First-principles data

Formula, System, Functional, Bader charge of the reacting Ti atom at the transition state [e], Bader charge of the reacting C atom at the transition state [e], Bader charge of the reacting H atom at the transition state [e]
clean (100) surface of TiN, "reaction Hf(NMe2)4 → C8H23HfN4* + H* (by C-H scission, on the surface's metal atoms; Hf(NMe2)4 = tetrakis(dimethylamido)hafnium) at a full inhibitor layer of bis(dimethylamino)dimethylsilane (bound by SiMe2(NMe2)2 → SiC4H12N* + C2H6N*; 1.1 per nm²), less one molecule per cell,, lateral cell area: 1.78 nm²", r²SCAN+rVV10, 1.78, -0.02, -0.21